| Crystal | Symmetry | Case | Functional | Remark | Result |
|---|---|---|---|---|---|
| gallium(III) nitride | - | Ca_Ga–Mg_Ga complex, charge 0, spin 1, about C1 symmetry, nucleus: Ca with 4 N at 2.19 to 2.27 Å, part of the defect, 2.23 Å from the atom with the most spin | DFT-HSE06 | the isotropic part lacks core polarization | ⁴³Ca Fermi contact coupling -21.9 MHz; anisotropic ⁴³Ca hyperfine constant b (A∥ = a + 2b) -3.17 MHz |
| cleavage of the Sc–O bond by H2O2 (O–O bond retained) in water for the Sc(OH)F(H2O)-OSc(OH)2(H2O) cluster model of Sc2O3 | - | explicit solvation by 3 extra H2O, etchant conc. 1 M, alternate mechanism to the lowest found, via initial addition of the new ligand to the metal | ωB97M-V/C-PCM//B3LYP-D4 | this method missed its lab check; a structure keeps a stray imaginary mode; the metal has fewer neighbors than in many solids, so may react far more easily than its film; the metal may hold too few waters; ωB97M-V's barriers on metals are below measured ones; forms with a further bridge, which can be much lower, were left out | free energy of activation ΔG_act (25 °C, max. rise from reactants or any prior minimum) 50.3 kJ/mol |
| gas-phase dissociative ionization e⁻ + TeCl(OtBu) → Te(OtBu)⁺ + Cl + 2 e⁻ | - | - | r²SCAN-D4//ωB97X-D3(BJ) | not checked against measurements | thermochemical onset at 0 K 10.57 eV |
| α-cristobalite SiO2(101) with 4.9 single silanols per nm² | - | band of the symmetric Ga-C stretch of CH3 bonded to Ga (mixed with the Ga-O stretch of O bonded to Ga and Si; motion of the slab's own bonds; 2 modes per cell) at the reacting site after the step O-H* + GaMe3 → O-GaMe2* + CH4, 1.6 nm² cell | DFT-PBEsol | the product may have lower forms | mean bond distance of the stretching bonds 1.941 Å |
| protonolysis channel of the gas-phase RhF6 + HN(CH3)2 reaction leading to Rh(N(CH3)2)F5 + HF | - | - | ωB97M-V//ωB97X-D3(BJ) | this method missed its lab check on transition metals' reaction enthalpies; spin-contaminated | ΔH_r(T = 298 K) -298.9 kJ/mol; reaction Gibbs energy Δ_rG at 100 °C and 1 bar -295.1 kJ/mol; reaction Gibbs energy Δ_rG at 200 °C and 1 bar -294.0 kJ/mol; reaction Gibbs energy Δ_rG at 300 °C and 1 bar -293.2 kJ/mol; reaction Gibbs energy Δ_rG at 400 °C and 1 bar -292.5 kJ/mol |
| molybdenum(IV) sulfide | - | Mo knock-on, 2H phase, one run with a 15.7 eV PKA bonded to 6 S atoms, 150-atom cell at 0 K, r2SCAN+rVV10 lattice constants, PKA launched ~3° off [0001] and 48° from the vector to a bonded neighbour, aimed 0.2 Å wide of the S atom 4.7 Å in front | PBEsol on r²SCAN geometries | not checked against measurements | trajectory's peak potential energy above that of the defect-free crystal 11.83 eV |
| bare Ge(100) p(2×2) surface with tilted dimers | - | C atom (in C2H5; bonded to 3 H and C) of reacted GaEt3 (split into C4H10Ga (on Ge) and C2H5 (on Ge)), 0.78 nm⁻² coverage | PBEsol ΔSCF on r²SCAN+rVV10 geometries | not checked against measurements; other products may be lower | C 1s binding energy shift relative to C bonded to 3 H and C in gas-phase GaEt3 -1.05 eV |
| t-phase HfO2 (space group P42/nmc) with 6.25 cation% Sr and 12.5 cation% Ta | - | fully relaxed Hf26Ta4Sr2O64 supercell, one special quasi-random structure | r²SCAN+rVV10 | the tetragonal cell is distorted, and is tetragonal only on average | effective coordination number of tantalum 6.1; mean bond length around Ta 2.013 Å; effective coordination number of hafnium 6.8; mean bond length around Hf 2.139 Å; effective coordination number of strontium 7.8; mean bond length around Sr 2.440 Å |
| gaseous Si(OH) | - | name: hydroxosilicon | binary-encounter-Bethe (BEB) theory on G0W0 levels//ωB97X-D3(BJ) | not checked against measurements | electron-impact ionization rate constant (Maxwellian EEDF, T_e = 2 eV) 6.8e-16 m³/s; electron-impact ionization rate constant (Maxwellian EEDF, T_e = 3 eV) 3.3e-15 m³/s; electron-impact ionization rate constant (Maxwellian EEDF, T_e = 5 eV) 1.4e-14 m³/s; electron-impact ionization rate constant (Maxwellian EEDF, T_e = 10 eV) 5.3e-14 m³/s |
| second transition state in the aqueous cleavage of the Si-C bond of SiF3-CH2NH2 (a cluster model of a low-k film, as made or after a plasma) by OH⁻ | - | 3 further explicit waters, etchant at 1 mol/L, associative path; at this point: Si-O forms and H transfer | ωB97M-V/SMD//B3LYP-D4 | - | Wiberg bond index (WBI) for the Si-C bond to the departing group 0.69; IAO atomic charge at the Si centre 1.88 e; leaving-carbon IAO charge -0.57 e; bond order (Wiberg) of the nascent Si–O bond 0.14 |
| bare Si0.5Ge0.5(100), with buckled dimers (p(2×2)) | - | etch step (*Ge)2(*SiCl)GeCl → (*Ge)2GeCl2 + *Si (Cl moving from its neighbour; once the site has reacted with 1 Cl2), 1.22 nm² cell | r²SCAN+rVV10 | not checked against measurements; one random arrangement of the alloy; other bonds change too; the product isn't quite the equation's | reaction energy 0.34 eV |
| amorphous Ga-Zn mixed oxide with a molar Ga-to-Zn ratio of 1:2 | - | Zn atom (bonded to 4 O; 2.61 Å from the defect) at an O vacancy (charge +2; the missing O was bonded to 1 Ga and 2 Zn; nearest metals Ga at 1.9 Å, Zn at 2.6 Å, Zn at 3.0 Å, Ga at 3.0 Å and Zn at 3.6 Å) | DFT-r2SCAN | such values missed their lab check; a learned potential made the glass | ⁶⁷Zn C_Q -35.0 MHz; asymmetry η_Q of the quadrupole coupling tensor 0.60 |
| EtSH adsorbed on β-Si3N4(10-10) with 4.5 NH2 and 4.5 NH per nm² | - | molecularly adsorbed at 0.76 per nm² | r²SCAN+rVV10 | not checked against measurements | E_ads (negative for stable adsorption) -0.59 eV |
| hexagonal molybdenum monophosphide | P-6m2 | freestanding 0.65-nm-thick (11-20)-oriented thin film, 4 atomic layers thick, top surface covered by an ordered hydrogen overlayer at 5.6 atoms nm⁻² | DFT-r2SCAN | magnetic here, unlike the bulk, perhaps spuriously | separation of atomic planes 1 and 2 from the top after relaxation 1.604 Å; separation of atomic planes 2 and 3 from the top after relaxation 1.597 Å; separation of atomic planes 3 and 4 from the top after relaxation 1.547 Å |
| cubic molybdenum | Im-3m | pair of carbon and oxygen interstitials, separated by 3.81 Å, 1 host atom adjacent to both, 6 Mo around C, 4 Mo around O, 108-site supercell | DFT-r2SCAN | - | V_rel(pair) − ΣV_rel(isolated defects) 0.3 Å³; greatest distance moved by a host atom 0.38 Å; Bader charge on C -1.50 e; shortest C-Mo interatomic distance 1.96 Å; Bader charge on O -1.25 e; shortest O-Mo interatomic distance 1.93 Å |
| elementary step SiFI* + * → SiF* + I* on Mo5Si3(110) with Si termination | - | - | optB88-vdW//rev-vdW-DF2 | not checked against measurements | ΔE_rxn (species adsorbed separately) -0.53 eV |